Task: estimate the r2SCAN meta-GGA result for SnGeSi (Pmm2, No. 25) (+1.5% strain along [001], no Poisson relaxation).
Answer: density of states within about 0.4 eV of the Fermi level 0.076 states/eV per atom, energy relative to the unstrained cell 1.789 meV/atom and uniaxial stress, positive in tension 1.592 GPa

Q: What does DFT-LDA give for Co8NbAl2Ti (P3m1, No. 156)?
A: The density of states within about 0.4 eV of the Fermi level is 1.237 states/eV per atom, the spin polarisation near the Fermi level is -11.94 % and the largest spin moment on one atom is 0.480 μB.

Task: estimate the r2SCAN+rVV10 result for HfSTe (P3m1).
Answer: density of states within about 0.4 eV of the Fermi level 0.169 states/eV per atom

Task: estimate the DFT-LDA result for Nb5MoN6 (Cmmm, No. 65).
Answer: density of states within about 0.4 eV of the Fermi level 0.508 states/eV per atom

Q: What does DFT (PBEsol) give for Pd2Se3S (P21, No. 4) (+1% strain applied along the [010] axis) (remark: doubtful)?
A: The density of states within about 0.4 eV of the Fermi level is 0.260 states/eV per atom.

Task: estimate the DFT (PBE) result for Co3MnLi4O8 (R-3m, No. 166) ((0001) plane strained biaxially by -3%, remaining dimensions unchanged) (remark: doubtful).
Answer: density of states within about 0.4 eV of the Fermi level 0.268 states/eV per atom

Task: estimate the DFT (PBE) result for TaW3Si8 (Pmmm) (+1% biaxial strain in the (001) plane).
Answer: density of states within about 0.4 eV of the Fermi level 0.217 states/eV per atom, energy relative to the unstrained cell 3.975 meV/atom and mean in-plane stress, positive in tension 4.498 GPa

Task: estimate the PBE+D3(BJ) result for Sn4SSe5Te2 (P3m1) (+3% biaxial strain in the (0001) plane, other dimensions held).
Answer: density of states within about 0.4 eV of the Fermi level 0.274 states/eV per atom and mean in-plane stress, positive in tension 2.857 GPa

Task: estimate the DFT (PBE) result for Pd6GeSi5 (P4mm, No. 99).
Answer: density of states within about 0.4 eV of the Fermi level 0.247 states/eV per atom

Q: What does DFT (PBE) give for Sn2GePb5 (P3m1)?
A: The density of states within about 0.4 eV of the Fermi level is 0.297 states/eV per atom.

Task: estimate the DFT (PBEsol) result for Ni3CoSi8 (Cmmm, No. 65).
Answer: density of states within about 0.4 eV of the Fermi level 0.196 states/eV per atom

Task: estimate the DFT (PBEsol) result for Ni5Pt3CoFe3 (Pmmm, No. 47) (+0.75% shear deformation between [001] and [100]).
Answer: density of states within about 0.4 eV of the Fermi level 0.894 states/eV per atom, spin polarisation near the Fermi level -49.32 %, largest spin moment on one atom 2.968 μB, energy relative to the unstrained cell 0.317 meV/atom and shear stress 1.117 GPa

Task: estimate the DFT (PBEsol) result for Pb5HfC3Ge3 (P3m1, No. 156) (at a pressure of 8 GPa).
Answer: density of states within about 0.4 eV of the Fermi level 0.418 states/eV per atom

Q: What does PBE+D3(BJ) give for ReSnS3Se (P3m1, No. 156)?
A: The density of states within about 0.4 eV of the Fermi level is 0.424 states/eV per atom.

Q: What does DFT (PBE) give for Sn4Ge9Si3 (P3m1, No. 156)?
A: The density of states within about 0.4 eV of the Fermi level is 0.122 states/eV per atom.

Task: estimate the rev-vdW-DF2 result for NbTaHf6C8 (C2/m, No. 12) ((001) plane strained biaxially by -4.5%, remaining dimensions unchanged).
Answer: density of states within about 0.4 eV of the Fermi level 0.216 states/eV per atom

In experiments on Fe0.5Ni0.5 (alloy, Fm-3m), the ordered moment is 2.54 μB (single crystal, for Fe, 300 K, disordered, neutron scattering).
Q: What does DFT (PBEsol) give for FeNi (Fmmm, No. 69)?
A: The density of states within about 0.4 eV of the Fermi level is 1.002 states/eV per atom, the spin polarisation near the Fermi level is -31.68 %, the largest spin moment on one atom is 2.587 μB and the energy relative to the Pmmn order is -14.81 meV/atom.

Q: What does r2SCAN meta-GGA give for Ta3SbSe10 (P4mm)?
A: The density of states within about 0.4 eV of the Fermi level is 0.315 states/eV per atom.

Task: estimate the DFT (PBEsol) result for NiCoGeSi (Pmm2, No. 25) (-2.25% strain applied along the [100] axis).
Answer: density of states within about 0.4 eV of the Fermi level 0.432 states/eV per atom, spin polarisation near the Fermi level -18.51 %, largest spin moment on one atom 0.474 μB, energy relative to the unstrained cell 1.503 meV/atom and uniaxial stress, positive in tension -1.839 GPa

Experiment gives unstrained MnSe2 (pyrite, Pa-3) an ordered moment of 5 μB (for Mn).
Q: What does PBE+rVV10L give for MnSe2 (Fd-3m, No. 227) (lattice parameters set to MnS2 values)?
A: The density of states within about 0.4 eV of the Fermi level is 0.502 states/eV per atom, the spin polarisation near the Fermi level is -9.11 % and the largest spin moment on one atom is 2.681 μB.

Task: estimate the DFT (PBE) result for TiZrSi4 (C2/m, No. 12) ((100) biaxial strain, ε = +1.6%).
Answer: density of states within about 0.4 eV of the Fermi level 0.286 states/eV per atom

Q: What does AM05 give for orthorhombic TiNiSi (Pnma) (-1.5% biaxial strain in the (001) plane)?
A: The density of states within about 0.4 eV of the Fermi level is 0.505 states/eV per atom, the energy relative to the unstrained cell is 6.251 meV/atom and the mean in-plane stress, positive in tension is -5.483 GPa.

Q: What does DFT (PBE) give for V2WNbO8 (Cmm2, No. 35) ((100) biaxial strain, ε = -2.4%)?
A: The density of states within about 0.4 eV of the Fermi level is 0.407 states/eV per atom, the spin polarisation near the Fermi level is 5.77 % and the largest spin moment on one atom is 1.147 μB.

Q: What does MS2 give for NbTaC2 (R-3m, No. 166)?
A: The density of states within about 0.4 eV of the Fermi level is 0.329 states/eV per atom.